First-principles data

[HSE06 hybrid DFT] CoTeO3 [Pnma], (001) surface, 7.9 Å film (remark: not the ground state): ionization potential = 6.56 eV
[DFT (PBEsol)] TaPd [P4/nmm], Mo-for-Pd substitution (Mo_Pd), sublattice concentration 1/16: energy of substitution = 1.51 eV
[r2SCAN+SOC] Sr2CaAl9 [R-3m]: electronic DOS in a window of about ±0.4 eV centered on the Fermi energy = 0.376 states/eV per atom
[r2SCAN+rVV10] Ti2NbIn [Fm-3m], (110) surface, 6.9 Å film: surface energy σ = 2.15 J m⁻²
[HSE06 hybrid DFT] Pb7S2Se2Te3 [P-1]: calculated direct band gap = 0.854 eV
[HSE06 hybrid DFT] Co4ZnGa3 [P4/mmm] (remark: doubtful: it includes the strain energy of another functional's geometry): formation energy from the elements = -0.01 eV atom⁻¹
[r2SCAN meta-GGA] NaScIn2Cl6 [R3], Te-for-Cl substitution (Te_Cl) (next to 1 Na and 1 Sc), sublattice concentration 1/18 (remark: doubtful: the result may have an error that comes from the set-up or the analysis): average distance from the impurity site to the 2 nearest atoms = 2.936 Å
[r2SCAN meta-GGA] Sc4AsSe3 [Cmmm]: electronic DOS in a window of about ±0.4 eV centered on the Fermi energy = 0.517 states/eV per atom
[HSE12] Sr4O3F2 [C2/m]: calculated Eg = 5.20 eV
[PET-OMAD-S (machine-learned potential)] beta′-TiCu4: K0 = 142 GPa
[r2SCAN meta-GGA] In3P2As [C2], (100) surface, 6.3 Å film: CBM depth below vacuum = 4.42 eV
[HSE06 hybrid DFT] Sc2ZrPd3(110) slab [P4/mmm], film 6.8 angstroms in thickness: electronic DOS in a window of about ±0.2 eV centered on the Fermi energy = 0.473 states/eV per atom
[r2SCAN meta-GGA] Cu4In3Sn [Pmm2]: electronic DOS in a window of about ±0.4 eV centered on the Fermi energy = 0.304 states/eV per atom
[DFT (PBEsol)] Mg4MnSTe4 [I-4]: lattice parameter along the a axis = 9.829 Å, cell length c = 6.249 Å, theoretical density = 3.822 g/cm^3, average nearest-neighbor distance = 2.573 Å, shortest interatomic distance = 2.469 Å
[r2SCAN meta-GGA] ScIn3S6 [P2_1/m], Sn-for-Sc substitution (Sn_Sc), sublattice concentration 1/4: lattice parameter along the a axis = 10.68 Å, lattice parameter b = 3.814 Å, cell length c = 11.31 Å, relative change in volume per atom = 1.711 %
[DFT (PBEsol)] K2AuAsS4 [P21/m], neutral S-on-Au antisite, 32-atom cell, from the pure elements: energy of formation = 0.86 eV